monoclinic ZrO2, La-Al pair (La_Zr–Al_Zr), charge -1, spin 1/2, about C1 symmetry, nucleus: Zr with 7 O at 2.02 to 2.34 Å, 3.62 Å from the atom with the most spin / PBEsol on HSE06 geometries (remark: this charge is never the stable one; the isotropic part is numerically unsure by about 3 MHz; the isotropic part lacks core polarization) / ⁹¹Zr isotropic hyperfine coupling constant 4.15 MHz